DFT results

When In incorporated on the Al sublattice in alpha-Al2O3 (charge 0, atom: Al with 6 O at 1.86 to 1.96 Å, 3.7 Å from the defect) is calculated with DFT (r2SCAN), the Bader charge of Al (ground state) is 2.51 e and the change in the Bader charge of Al (from the perfect crystal) is 0.00 e.